{"compound": "cubic aluminum antimonide", "system": "-1.5% uniaxial strain along [001]", "method": "SevenNet-0 (machine-learned potential)", "strain energy per atom [meV/atom]": 0.822, "stress along the uniaxial loading direction (positive for tension) [GPa]": -0.570}